DFT results

An In atom (bonded to 5 O; 3.19 Å from the defect) at interstitial H (charge -1; as a hydroxyl; nearest metals Ga at 2.3 Å, Zn at 2.6 Å, In at 2.7 Å, Ga at 2.7 Å and Ga at 3.0 Å) in amorphous In-Ga-Zn oxide (In:Ga:Zn = 3:2:1) was studied in HSE06 on r²SCAN geometries (remark: such values missed their lab check, which had only other elements; a learned potential made the glass; it may ionize in a larger cell; metals trap two of the electrons, and in HSE06 such forms are almost never as stable as charge +1), where its nuclear quadrupole interaction constant C_Q(¹¹⁵In) equals -138 MHz.
Within HSE06 on r²SCAN geometries, an In atom (neighbours O at 2.00, 2.05, 2.09 and 2.13 Å; nearest metal Zn at 3.16 Å; 3.96 Å from the defect) at interstitial H (charge +1; as a hydroxyl; nearest metals In at 2.6 Å, In at 2.7 Å, In at 2.8 Å, In at 2.9 Å and In at 3.1 Å) in amorphous oxide of In and Zn in the atomic ratio 5:1 (remark: such values missed their lab check, which had only other elements; a learned potential made the glass) is found to have a nuclear quadrupole interaction constant C_Q(¹¹⁵In) of -273 MHz and an electric field gradient asymmetry parameter of 0.39.
An In atom (bonded to 5 O; 3.61 Å from the defect) at an O vacancy (charge +2; the missing O was bonded to 2 In and 1 Ga; nearest metals Ga at 2.0 Å, In at 2.0 Å, In at 2.5 Å, In at 3.4 Å and In at 3.4 Å) in amorphous In-Ga oxide (In:Ga = 2:1) was studied in LAK on r²SCAN geometries (remark: such values missed their lab check, which had only other elements; a learned potential made the glass), where its nuclear quadrupole interaction constant C_Q(¹¹⁵In) equals -153 MHz.
Within r2SCAN, an In atom (bonded to 5 O at 2.02 to 2.28 Å) in amorphous In-Ga oxide (In:Ga = 3:1) (defect-free, quenched sample 8) (remark: such values missed their lab check, which had only other elements; a learned potential made the glass) is found to have a nuclear quadrupole interaction constant C_Q(¹¹⁵In) of -254 MHz and an electric field gradient asymmetry parameter of 0.70.